Simulation summary

HSE06 predicts that a substitutional mercury impurity at the silicon site in 4H-SiC in P6_3mc (4H polytype, charge +1, spin 3/2, on the hexagonal site of Si, about C3v symmetry, nucleus: Si with 4 C at 1.88 to 1.89 Å, 3.36 Å from the atom with the most spin, mean of 3 alike) (remark: the isotropic part lacks core polarization) has a ²⁹Si A-tensor principal component of least magnitude of 1.02 MHz, a ²⁹Si A-tensor principal component of second-largest magnitude of 1.35 MHz and a ²⁹Si principal hyperfine coupling constant of largest magnitude of 1.42 MHz.